{"compound": "AlTiTaO6", "space_group": "P321", "method": "HSE06", "cell volume per atom [Å^3/atom]": 10.0}
{"compound": "Ni2Ga2O5", "space_group": "Cmcm", "method": "r²SCAN+U", "cell volume per atom [Å^3/atom]": 9.9}
{"compound": "Fe5Co2Al7", "space_group": "P4/mmm", "method": "r²SCAN", "cell volume per atom [Å^3/atom]": 12.2}
{"compound": "Cs2RuH8", "space_group": "C2/c", "method": "r²SCAN", "cell volume per atom [Å^3/atom]": 15.5}
{"compound": "Au5VO4", "space_group": "P-1", "method": "r²SCAN+U", "cell volume per atom [Å^3/atom]": 16.8}
{"compound": "Cu5GaO3S", "space_group": "P21/c", "method": "r²SCAN+rVV10", "cell volume per atom [Å^3/atom]": 12.3}
{"compound": "Ga2TeF4", "space_group": "P21/c", "method": "r²SCAN+rVV10", "cell volume per atom [Å^3/atom]": 17.2}
{"compound": "Y2Ge3N4", "space_group": "Pma2", "method": "r²SCAN", "cell volume per atom [Å^3/atom]": 15.0}
{"compound": "Ca2MgP2", "space_group": "Cmc21", "method": "r²SCAN", "cell volume per atom [Å^3/atom]": 23.6}
{"compound": "VMoS4F", "space_group": "P-1", "method": "r²SCAN+rVV10", "cell volume per atom [Å^3/atom]": 18.1}
{"compound": "Ca5CAs2", "space_group": "P21", "method": "r²SCAN", "cell volume per atom [Å^3/atom]": 25.6}
{"compound": "YNiHfN3", "space_group": "C2/m", "system": "spin-unpolarized", "method": "r²SCAN", "cell volume per atom [Å^3/atom]": 11.4}
{"compound": "Tb2Mo3Si4", "space_group": "P21/c", "method": "r²SCAN", "cell volume per atom [Å^3/atom]": 16.8}
{"compound": "Fe2NbSb", "space_group": "P3m1", "method": "r²SCAN+rVV10", "cell volume per atom [Å^3/atom]": 15.8}
{"compound": "Mo9Si", "space_group": "P-1", "method": "r²SCAN", "cell volume per atom [Å^3/atom]": 15.3}
{"compound": "VWCr2", "space_group": "P-3m1", "method": "r²SCAN", "cell volume per atom [Å^3/atom]": 13.9}